Simulation summary

Calculations on calcium metatantalate [Pnma, orthorhombic] with r2SCANh yield a calculated bandgap energy of 4.95 eV. Experimentally, CaTa2O6 (phase not stated) has a band gap of 4.0 eV.